Calculations on an O atom (bonded to 2 Ga and 1 Zn at 1.83 to 1.92 Å) in a-GaZnO (Ga:Zn = 5:1) (melt-quench model no. 7, without defects) with LAK on r²SCAN geometries (remark: such values missed their lab check; a learned potential made the glass) yield an oxygen-17 quadrupolar coupling C_Q of 6.35 MHz. With HSE06 on r²SCAN geometries, we obtain for an O atom (bonded to 3 In and 1 Ga; 2.74 Å from the defect) at an O vacancy (charge 0; the missing O was bonded to 2 In and 2 Ga; nearest metals Ga at 1.5 Å, In at 1.8 Å, In at 2.2 Å, Ga at 2.5 Å and Ga at 3.7 Å) in a-InGaO (In:Ga = 1:2) (remark: such values missed their lab check; a learned potential made the glass) an oxygen-17 quadrupolar coupling C_Q of 4.21 MHz. Calculations on a Ga atom (bonded to 4 O at 1.81 to 1.94 Å) in a-Ga2O3 (melt-quench model no. 7, without defects) with LAK on r²SCAN geometries (remark: such values missed their lab check; a learned potential made the glass) yield a ⁷¹Ga QCC (C_Q) of 14.7 MHz. Calculations on a gain peak (mostly the antisymmetric C-H stretch of CH3 bonded to Pt; the higher in wavenumber of 2 such) in the infrared difference spectrum (after less before, reacting groups only, field normal to the surface, 20 cm-1 line width) of the step Pt(MeCp)Me3 → C9H15Pt* + H* (Pt(MeCp)Me3 dissociates at a C-H bond of the ring's methyl) on Ir(111), with a quarter layer of O in fcc hollows (2×2) (1.0 nm² cell) with r²SCAN+rVV10 (remark: not checked against measurements; the product may have lower forms) yield an IR intensity gain per cell, expressed as a single line of equal peak height of 17 km/mol. Calculations on Ti(Hf)–Li(i) in baddeleyite-type HfO2 (energetically preferred configuration in each charge state) with DFT-HSE06 (remark: not checked against measurements) yield a (0/+) donor level above the valence band of 3.35 eV, a d(ET − EV)/dp, +1/0 level of 7 meV/GPa and a ∂(E_CBM − ε(+1/0))/∂P of -7 meV/GPa. Calculations on C(Si)–Li(i) in quartz (O2Si) [P3221] (charge 0, spin 1/2, about C1 symmetry, nucleus: Li with 4 O at 1.70 to 2.26 Å, part of the defect, 2.87 Å from the atom with the most spin) with r²SCAN on HSE06 geometries yield a contact hyperfine coupling to the lithium-7 nucleus of 8.48 MHz, an axial component b of the ⁷Li hyperfine tensor (A∥ = A_iso + 2b) of 1.12 MHz, a nuclear quadrupole coupling constant of lithium-7 of 0.27 MHz and a ∫(ρ↑ − ρ↓) dV over the atom's Voronoi cell of 0.010 electrons. With LC-ωPBE-D3(BJ)/SMD//B3LYP-D4, we obtain for the cleavage of the Si–Cl bond in the Si(SiH3)3–Cl cluster model of halogen-etched silicon by HF2⁻ in aqueous solution (microsolvated by 6 extra waters, 1 mol/L etchant, associative route) (remark: this method missed its lab check; the change with temperature is unreliable; rough, as its top isn't a saddle) a log₁₀(k_TST/s⁻¹) per bond (80 °C, [etchant] = 1 M) of 4.7. Calculations on N(O)–Nb(Sn) in rutile O2Sn (defect charge 0, Cs point symmetry) with DFT-r2SCAN yield a bond length r(N–Nb) in the defect centre of 1.863 Å and a total spin moment m_spin of 0 μ_B.